Formula; Symmetry; System; Method; Remark; Result
rhombohedral Ni2AuSn4; R-3m, No. 166; +3.6% (11-20) biaxial strain; DFT (r2SCAN); -; calculated electronic band gap 0.00 eV
trigonal SrTlO6Br; P312, No. 149; -; DFT (PBEsol); doubtful: two programs disagree under PBEsol; harmonic mean of the directional hole effective masses 5.449 mₑ
hexagonal YSn3N4; P6_3/mmc, No. 194; -; PET-OMAD-S (machine-learned potential); -; volume per atom 14.2 Å³ per atom
trigonal CsSnSbBr6; P312, No. 149; -; TM; -; volume per atom 42.3 Å³ per atom
TcAgF6; R-3; -; SevenNet-l3i5 (machine-learned potential); -; "C44 4.83 GPa; Poisson's ratio νH in the Hill approximation 0.392; aggregate compressional wave velocity VP 1.852 km s⁻¹; aggregate shear-wave velocity VS 0.782 km s⁻¹; Debye temperature derived from elastic moduli 102.8 K"
orthorhombic Ru6Cd5P; Immm, No. 71; cell parameters taken from Ru6In5P; DFT (PBEsol); -; DOS within ~0.4 eV of EF 1.088 states/eV per atom
Mg2ZrAu; I4/mmm; -; r2SCAN-L; -; DOS within ~0.2 eV of EF 0.410 states/eV per atom
Ti4Rh4Bi3As; P-43m; -; revTPSS; -; "threshold energy for strong absorption (10 per micrometer) 1.563 eV; reflectance at 589 nm 63.73 %; n(589 nm) 5.414; Im(ñ) at 589 nm 4.310; n(193 nm) 1.355; Im(ñ) at 193 nm 1.754"
trigonal CsK5P2; P3m1, No. 156; -; HSEsol; -; calculated electronic band gap 0.73 eV
monoclinic Cu2Zn2F7; C2/m, No. 12; -; SevenNet-l3i5 (machine-learned potential); doubtful: the cell is unstable against strain in DFT; B0 28 GPa
trigonal TaNbFe4; P-3m1, No. 164; -; MACE-MPA-0 (machine-learned potential); -; B0 166 GPa
orthorhombic Y2SeO5; Aem2, No. 39; -; MACE-MPA-0+D3(BJ) (machine-learned potential); -; heat of formation -2.80 eV atom⁻¹
rhombohedral LiAl2TaO6; R-3, No. 148; -; RPA@r2SCAN; -; heat of formation -3.01 eV atom⁻¹
tetragonal ZrNiGe; P4/nmm, No. 129; under an applied pressure of 5 GPa; DFT (PBEsol); -; DOS within ~0.2 eV of EF 0.503 states/eV per atom
cubic HfPdCuIn; F-43m, No. 216; -; DFT (LDA); -; volume per atom 16.0 Å³ per atom
orthorhombic In4AlAs2Sb3; Imm2, No. 44; -; DFT (PBEsol); -; "isotropic shear modulus μ (Hill approximation) 23.66 GPa; Hill-averaged Young's modulus 61.19 GPa; Poisson's ratio νH in the Hill approximation 0.293; theoretical Vickers hardness (Hv, empirical model) 3.573 GPa; aggregate compressional wave velocity VP 3.871 km s⁻¹; aggregate shear-wave velocity VS 2.094 km s⁻¹"
orthorhombic Zr2NiAu; Pmc2_1, No. 26; -; hybrid DFT (HSE06); -; heat of formation -0.46 eV atom⁻¹
tetragonal MnMoRh2; P4/mmm, No. 123; -; SevenNet-l3i5 (machine-learned potential); "not the ground state; without LO-TO splitting"; highest phonon wavenumber at q = 0 (without LO–TO splitting) 248 cm⁻¹
rhombohedral Ga4Al3P4As3; R3m, No. 160; -; DFT (PBEsol); doubtful; conduction-band effective mass 0.14 mₑ
monoclinic FeCo4Ni8; C2/m, No. 12; under an applied pressure of 4 GPa; BEEF-vdW; -; magnetic moment per atom 1.09 Bohr magnetons per atom
rhombohedral YSiO; R-3m, No. 166; -; DFT (PBEsol); -; "C13 58.69 GPa; C33 194.1 GPa; C44 74.54 GPa; median optical transition energy 3.562 eV; Poisson's ratio νH in the Hill approximation 0.246; aggregate compressional wave velocity VP 6.862 km s⁻¹"
V2O5; P-1; -; rVV10; -; conduction-band effective mass 2.89 mₑ
ZnWN2; P63/mmc; -; DFT (PBEsol); doubtful: the gap is so narrow that the bands may be inverted; harmonic mean of the directional hole effective masses 0.653 mₑ
rhombohedral Mn2CrTiS6; R3, No. 146; -; SevenNet-0 (machine-learned potential); "not the ground state; without LO-TO splitting"; highest phonon wavenumber at q = 0 (without LO–TO splitting) 358 cm⁻¹